With r2SCAN, we obtain for the (001) surface plane of ScTi₅N₄ (C2/m, No. 12) (outermost layer half a layer of Ti, subsurface Ti and N) a work function of 3.2 eV.
Calculations on the (10-10) surface plane of yttrium oxide carbodiimide (Y₂O₂(CN₂)) (P6₃/mmc, No. 194) (outermost layer half a layer of CN₂, subsurface YO, from the bulk band edges) with r2SCAN yield an electron affinity of 1.8 eV.